Simulation summary

DFT-LDA gives hexagonal FeTe [P63/mmc] an average DOS within approximately ±0.2 eV of the Fermi level of 1.098 states/eV per atom, a spin polarization near EF of -40.63 % and a highest spin moment of any atom of 2.002 μ_B. In the lab, FeTe (P4/nmm) shows an ordered moment of 2.3 μB (for Fe, approximate).

optB86b-vdW gives the (100) tetragonal CsO2 surface [I4/mmm] (4.5 Å thick film) an average DOS within approximately ±0.2 eV of the Fermi level of 2.104 states/eV per atom.